| Compound | Symmetry | Case | Theory | Result |
|---|---|---|---|---|
| hexagonal Ti$_3$N | P6$_3$22 | (11$\bar{2}$1) slab | r²SCAN | specific surface energy 2.3 J/m2 |
| Al39AsP40 | Cm | - | r²SCAN | shear modulus μ 49 GPa; E-modulus 123 GPa |
| rhombohedral Lu$_7$Zr$_8$N$_{16}$ | R$\bar{3}$m | - | r²SCAN | magnetization M 0.0 Bohr magnetons per atom |
| cubic LiMgRhSn | F$\bar{4}$3m | - | r2SCAN+rVV10 | ΔH$_f$ -0.5 eV atom⁻¹ |